Calculated properties

According to r2SCAN on r2SCAN+rVV10 geometries, a surface W atom (bonded to H and 10 W, and to C of the adsorbate; level with the adsorbate-free surface's top heavy atom) beside intact adsorbed Hf(NEtMe)4 on bare W(110) surface (coverage 0.67 per nm²) has a Bader charge on W in the ground state of 0.03 e and a Bader atomic charge q(W) in the core-hole final state, hole charge counted of -0.55 e.